First-principles data

[HSE06] tetragonal SrAgCu₂F₈ in I4̄, #82: sizes of the largest moments within atomic spheres (Cu) = 0.79 μB, sizes of the largest moments within atomic spheres (Ag) = 0.62 μB
[HSE06] monoclinic Ti₃NbO₈ in P2/m, #10: sizes of the largest moments within atomic spheres (Ti) = 0.19 μB
[HSE06] orthorhombic LiMnCrO₄ in Imma, #74: sizes of the largest moments within atomic spheres (Mn) = 2.67 μB, sizes of the largest moments within atomic spheres (Cr) = 2.42 μB
[HSE06] monoclinic AlVCl₆ in C2/c, #15: sizes of the largest moments within atomic spheres (V) = 1.74 μB
[HSE06] Cs2NpO2F4 in C2/m: sizes of the largest moments within atomic spheres (Np) = 0.81 μB
[HSE06] orthorhombic Y₄NiTe₃ in Cmmm, #65: sizes of the largest moments within atomic spheres (Ni) = 0.36 μB, sizes of the largest moments within atomic spheres (Y) = 0.13 μB
[HSE06] SrCo2N2 in Ibam: sizes of the largest moments within atomic spheres (Co) = 1.86 μB
[HSE06] monoclinic RbFe₂Br₈ in C2/m, #12: sizes of the largest moments within atomic spheres (Fe) = 3.87 μB, sizes of the largest moments within atomic spheres (Br) = 0.14 μB
[HSE06] LiCo(SO4)(OH) in P21/c: sizes of the largest moments within atomic spheres (Co) = 2.62 μB
[HSE06] SrAg2ScF8 in P-1: sizes of the largest moments within atomic spheres (Ag) = 0.34 μB, sizes of the largest moments within atomic spheres (F) = 0.11 μB
[HSE06] Ba3Ir2O7 in I4/mmm: sizes of the largest moments within atomic spheres (Ir) = 0.45 μB, sizes of the largest moments within atomic spheres (O) = 0.14 μB
[HSE06] monoclinic MgTi₂O₄ in P2₁, #4: sizes of the largest moments within atomic spheres (Ti) = 0.66 μB
[HSE06] monoclinic NiSeO₂ in C2, #5: sizes of the largest moments within atomic spheres (Ni) = 1.62 μB
[HSE06] tetragonal Sr₃FeSbO₇ in I4mm, #107: sizes of the largest moments within atomic spheres (Fe) = 3.91 μB, sizes of the largest moments within atomic spheres (O) = 0.15 μB
[HSE06] Am2TiO3 in Immm: sizes of the largest moments within atomic spheres (Am) = 6.07 μB
[HSE06] tetragonal Sr₁₁Re₄O₂₄ in I4₁/a, #88: sizes of the largest moments within atomic spheres (Re) = 0.41 μB